DFT results

| compound | symmetry | case | theory | remark | result |
|---|---|---|---|---|---|
| BaSr2Bi2 | P-3m1, trigonal | - | LMBJ | - | CBM effective mass 0.50 m_e |
| TiV2MoN4 | P3m1, trigonal | neutral vanadium monovacancy (v_V) (site 2 of 2), simulation box of 32 atoms | TASK | - | N(E) within ~0.4 eV of E_F 0.348 states/eV per atom |
| MgY2HfO6 | R3, rhombohedral | neutral yttrium on the hafnium site (YHf), simulation box of 40 atoms | DFT-r2SCAN | - | mean radial shift ⟨Δr⟩ of the defect's first neighbours (negative if inward) 0.124 Å; maximum displacement of a host atom from its unrelaxed position 0.171 Å |
| CoCu5Al | R3m, rhombohedral | - | DFT-PBEsol | - | lowest ω_opt(Γ) (< 0 if imaginary) 57.42 cm^-1 |
| Rh4Ni | R-3m | (10-11) surface, 9.2 Å film | DFT-r2SCAN | - | N(E) within ~0.2 eV of E_F 1.415 states/eV per atom; spin polarisation near the Fermi level -17.62 %; maximum site-projected spin moment 1.017 Bohr magnetons |
| PdHg | P213 | - | DFT-HSE06 | - | N(E) within ~0.2 eV of E_F 0.331 states/eV per atom |
| Fe5PtPd3Ni | P4mm, tetragonal | - | PET-OMat-S (machine-learned potential) | - | volume per atom 13 Å^3/atom |
| NiCuC4N4 | - | neutral carbon on the nitrogen site (CN) in a sheet, simulation box of 20 atoms | DFT-PBEsol | - | calculated width of the largest electronic gap close to E_F 1.164 eV; calculated energy of the lowest unoccupied state relative to the highest occupied state 0.151 eV |
| PbBiO2F | P21/m, monoclinic | (010) surface, t_film = 7.7 Å | DFT (LDA) | - | valence band maximum below the vacuum level 5.4 eV |
| Cs2CdNiF6 | Fm-3m, cubic | - | PBEsol+U | not the ground state | calculated width of the largest electronic gap close to E_F 3.678 eV; calculated energy of the lowest unoccupied state relative to the highest occupied state 3.678 eV |
| Sr3Ca4Zn | P4/mmm | (110) surface, 5.5 Å film | DFT-r2SCAN | - | WF 2.6 eV |
| Ca3ZnAl3Ge2 | P-62m, hexagonal | neutral calcium monovacancy (VCa), simulation box of 27 atoms | DFT-r2SCAN | - | mean radial shift ⟨Δr⟩ of the defect's first neighbours (negative if inward) -0.056 Å; maximum displacement of a host atom from its unrelaxed position 0.154 Å |
| HfTa4Ti3Si4 | Amm2, orthorhombic | - | MACE-MPA-0 (machine-learned potential) | - | G_VRH 95.82 GPa; Hill-averaged Young's modulus 244.1 GPa; highest zone-center phonon frequency of the computed cell 343.4 cm^-1; mixing enthalpy with respect to P4/mbm TaTiSi and P4/mbm HfTaSi 9.146 meV/atom; Poisson's ratio (Voigt–Reuss–Hill average) 0.274; longitudinal sound speed in the polycrystalline material 5.585 km s⁻¹ |
| Co2PdNi2 | I4/mmm, tetragonal | (101) surface, t_film = 10.0 Å | DFT-r2SCAN | - | WF 4.5 eV |
| ZrTiNb2Ni4Si8 | I4mm, tetragonal | - | MS-PBEl | doubtful: it includes the strain energy of another functional's geometry | E_f -0.5 eV/atom |
| La2Si2O7 | C2/m, monoclinic | (110) surface, t_film = 17.0 Å | r²SCAN+D4 | - | E_vac − E_CBM 1.0 eV |